{"formula": "orthorhombic Au1 Cs2 P1", "sg": "Cmcm", "xc": "r2SCAN meta-GGA", "net magnetization [Bohr magnetons per atom]": 0.00}
{"formula": "Ba2La2Co4O11", "sg": "P4/mmm", "xc": "r2SCAN meta-GGA", "remark": "the magnetic order is undecided", "net magnetization [Bohr magnetons per atom]": 0.21}
{"formula": "Ni2MnGa", "sg": "Fm-3m", "experimental value": "saturation moment per atom = 1.04 μB (L21, spontaneous magnetisation at 4.2 or 5 K)", "xc": "r2SCAN meta-GGA", "net magnetization [Bohr magnetons per atom]": 1.19}
{"formula": "CaOs2As2", "sg": "I4/mmm", "xc": "r2SCAN+rVV10", "net magnetization [Bohr magnetons per atom]": 0.00}
{"formula": "monoclinic Fe2 Ge1 Se5", "sg": "C2", "xc": "r2SCAN meta-GGA", "net magnetization [Bohr magnetons per atom]": 0.00}
{"formula": "tetragonal B2 Cr1 Mo2", "sg": "P4/mbm", "xc": "DFT (PBEsol)", "net magnetization [Bohr magnetons per atom]": 0.00}
{"formula": "orthorhombic molybdenum trioxide", "sg": "Ima2", "xc": "r2SCAN+U", "net magnetization [Bohr magnetons per atom]": 0.00}
{"formula": "orthorhombic barium magnesium fluoride", "sg": "Cmc2₁", "xc": "HSE06 hybrid DFT", "net magnetization [Bohr magnetons per atom]": 0.00}